{"formula": "a-In–Ga–Zn–O with cation ratio In:Ga:Zn = 3:1:1", "case": "Ga atom (bonded to 5 O; 3.41 Å from the defect) at interstitial H (charge -1; as H on metal; nearest metals Zn at 1.7 Å, In at 1.9 Å, In at 3.0 Å, In at 3.3 Å and Ga at 3.4 Å)", "xc": "LAK on r2SCAN geometries", "remark": "such values missed their lab check; a learned potential made the glass; usually not the lowest form at this charge; the sign means little, as η is near 1", "⁷¹Ga QCC (C_Q) [MHz]": -14.0}
{"formula": "a-In–Ga–Zn–O with cation ratio In:Ga:Zn = 3:2:1", "case": "Ga atom (bonded to 6 O; 3.62 Å from the defect) at interstitial H (charge -1; as H on metal; nearest metals In at 1.9 Å, In at 2.0 Å, Ga at 2.8 Å, Ga at 3.0 Å and In at 3.5 Å)", "xc": "LAK on r2SCAN geometries", "remark": "such values missed their lab check; a learned potential made the glass; the structure isn't a minimum in HSE06; usually not the lowest form at this charge", "⁷¹Ga QCC (C_Q) [MHz]": 8.2}
{"formula": "amorphous In-Ga mixed oxide with a molar In-to-Ga ratio of 1:1", "case": "Ga atom (bonded to 4 O; 3.24 Å from the defect) at interstitial H (charge -1; as H on metal; nearest metals In at 1.7 Å, In at 2.0 Å, Ga at 3.2 Å, Ga at 3.5 Å and In at 3.5 Å)", "xc": "HSE06 on r2SCAN geometries", "remark": "such values missed their lab check; a learned potential made the glass; usually not the lowest form at this charge; includes a lasting rearrangement of the glass", "⁷¹Ga QCC (C_Q) [MHz]": -9.9}
{"formula": "a-In–Ga–Zn–O with cation ratio In:Ga:Zn = 2:2:1", "case": "Ga atom (bonded to 5 O; 3.87 Å from the defect) at interstitial H (charge +1; as a hydroxyl; nearest metals Ga at 2.3 Å, Ga at 2.5 Å, Zn at 2.6 Å, In at 2.7 Å and Zn at 3.2 Å)", "xc": "HSE06 on r2SCAN geometries", "remark": "such values missed their lab check; a learned potential made the glass", "⁷¹Ga QCC (C_Q) [MHz]": -21.1}